Task: estimate the r2SCAN result for the (010) surface of RuIrCo4 (Amm2) (5.2 Å film).
Answer: net magnetic moment μ 1.51 μ_B/atom

Q: What does r2SCAN+SOC give for a neutral Hf vacancy (next to 6 N) in Hf2Nb4CN5 (P3m1, no. 156) (48 atoms per supercell)?
A: The DOS near EF (about ±0.4 eV) is 0.235 states/eV per atom.

Q: What does HSE12s give for the (111) face of Ca2RuH6 (Fm-3m, no. 225) (film thickness 4.1 Å) (remark: doubtful: it includes the strain energy of another functional's geometry)?
A: The surface energy σ is 0.56 J m⁻².

Task: estimate the HISS result for LaSc5Al4 (P4/mmm, no. 123).
Answer: DOS near EF (about ±0.2 eV) 0.390 states/eV per atom

Q: What does LDA give for the (100) surface of ZrTiSi2 (Pmn21) (5.6 Å film)?
A: The work function φ is 4.14 eV.

Task: estimate the HSE12 result for the (100) face of CaLa2Ru (C2/m, no. 12) (film thickness 12.6 Å).
Answer: calculated E_gap 0.00 eV

Q: What does r2SCAN give for the (100) surface of Ta2AuAl (I4/mmm) (3.9 Å film)?
A: The work function φ is 4.15 eV.

Task: estimate the B3PW91 result for a neutral Sb-on-Na antisite in CsNa2SbSe4 (I-42m) (32-atom cell) (remark: doubtful).
Answer: calculated width of the largest electronic gap close to EF 1.305 eV

Task: estimate the SG4 result for Pb at the Ti position in Ti2GaN (P6_3/mmc, no. 194) (1 out of 16) (remark: doubtful: it includes the strain energy of another functional's geometry).
Answer: substitution energy 5.28 eV

Task: estimate the PBEsol result for SnPb2TeO4Br2 (Amm2, no. 38).
Answer: electron effective mass 0.32 mₑ

Q: What does TM give for Nb6SnS8 (P-3, no. 147)?
A: The DOS near EF (about ±0.4 eV) is 0.321 states/eV per atom.

Task: estimate the mBEEF result for Si substituting for Li in ferroelectric LiNbO3 (R3c) (1 in 8).
Answer: calculated width of the largest electronic gap close to EF 3.129 eV and calculated energy gap between occupied and unoccupied states 0.147 eV
In experiments on undoped LiNbO3 (trigonal, R3c), the band gap is 4.0 eV.

Task: estimate the optB88-vdW result for Zn substituting for Ga (4-fold site) in La2Pd4Ga3Si (C222) (1 in 9).
Answer: DOS near EF (about ±0.4 eV) 0.594 states/eV per atom

Q: What does SevenNet-l3i5 (machine-learned potential) give for Ca2Fe2Ge2N (C2/m, no. 12)?
A: The heat of formation is -0.56 eV/atom.

Q: What does PBEsol give for the (101) face of Ir4Cu (I4/m, no. 87) (film thickness 12.8 Å)?
A: The DOS near EF (about ±0.2 eV) is 0.941 states/eV per atom.

Task: estimate the PBEsol result for Ge at the In position (site 2 of 3) in Ca2AgIn8 (P4/mmm, no. 123) (1 out of 32).
Answer: DOS near EF (about ±0.4 eV) 0.432 states/eV per atom